According to r2SCAN+U shifted to the HSE06 gap, CoF4Fe [Pnc2] has a long-wavelength index of refraction of 1.55, an optical dielectric constant of 2.39, an index of refraction at 589 nm of 1.56, a birefringence Δn at long wavelengths of 0.024, a birefringence at 589 nm of 0.025 and a ν_d of 59.